{"compound": "ordered Ba2.5Ca0.5Mg2(101) surface", "space_group": "P4/mmm", "system": "12.7 Å slab", "method": "DFT (r2SCAN)", "E_surf [J m⁻²]": 0.49}
{"compound": "AlGa3P2Sb2(11-20) surface", "space_group": "P3m1", "system": "4.1 Å slab", "method": "PET-OMAD-S (machine-learned potential)", "E_surf [J m⁻²]": 0.48}
{"compound": "InSbTe4(100) surface", "space_group": "C2/m", "system": "11.1 Å slab", "method": "mBEEF", "remark": "doubtful: it includes the strain energy of another functional's geometry", "E_surf [J m⁻²]": 0.10}
{"compound": "CuYMgP2(11-20) surface", "space_group": "P3m1", "system": "16.0 Å slab", "method": "PET-OMat-S (machine-learned potential)", "E_surf [J m⁻²]": 1.00}
{"compound": "Sn4Cu2Pd(10-11) surface", "space_group": "R-3m", "system": "7.3 Å slab", "method": "DFT (r2SCAN)", "E_surf [J m⁻²]": 0.67}
{"compound": "Co3Cu", "space_group": "P4/mmm", "system": "(110) surface, 7.0 Å film", "method": "hybrid DFT (HSE06)", "remark": "doubtful: it includes the strain energy of another functional's geometry", "E_surf [J m⁻²]": 1.69}
{"compound": "BaLi2SiTe4(100) surface", "space_group": "I-42m", "system": "11.2 Å slab", "method": "r²SCAN+SOC", "remark": "doubtful: it includes the strain energy of another functional's geometry", "E_surf [J m⁻²]": 0.32}
{"compound": "AlPtLa2(11-20) surface", "space_group": "R3m", "system": "6.8 Å slab", "method": "DFT (r2SCAN)", "E_surf [J m⁻²]": 1.08}
{"compound": "ZnCuAs(110) surface", "space_group": "F-43m", "system": "8.1 Å slab", "method": "r²SCAN+rVV10", "E_surf [J m⁻²]": 0.99}
{"compound": "NiRhMo2(100) surface", "space_group": "I4/mmm", "system": "3.7 Å slab", "method": "DFT-PBEsol", "E_surf [J m⁻²]": 2.77}
{"compound": "Cd2Zn3SSe4", "space_group": "C2", "system": "(100) surface, 18.2 Å film", "method": "DFT (r2SCAN)", "E_surf [J m⁻²]": 0.76}
{"compound": "Zn2PdLaSi(100) surface", "space_group": "Imm2", "system": "8.5 Å slab", "method": "r²SCAN+SOC", "E_surf [J m⁻²]": 1.16}
{"compound": "AlMo(001) surface", "space_group": "Fd-3m", "system": "9.3 Å slab", "method": "EAM (force field)", "E_surf [J m⁻²]": 1.64}
{"compound": "Zn4Pt5W(101) surface", "space_group": "P4/mmm", "system": "8.3 Å slab", "method": "PET-OMAD-S (machine-learned potential)", "E_surf [J m⁻²]": 1.96}
{"compound": "Rh3Ir4(101) surface", "space_group": "I4/mmm", "system": "8.0 Å slab", "method": "DFT (LDA)", "remark": "doubtful: it includes the strain energy of another functional's geometry", "E_surf [J m⁻²]": 3.66}
{"compound": "AuPd2Y2(100) surface", "space_group": "P4/mbm", "system": "3.7 Å slab", "method": "DFT (r2SCAN)", "E_surf [J m⁻²]": 1.37}